First-principles data

## Sc<sub>7</sub>Ni<sub>2</sub>Te<sub>2</sub> (Imm2), uniaxial [100] strain of +3%, laterally clamped
DFT-PBEsol results
density of electronic states g(E) within roughly 0.4 eV on either side of the Fermi level: 0.987 states/eV per atom
elastic strain energy: 7.305 meV/atom
stress along the uniaxial loading direction (positive for tension): 3.606 GPa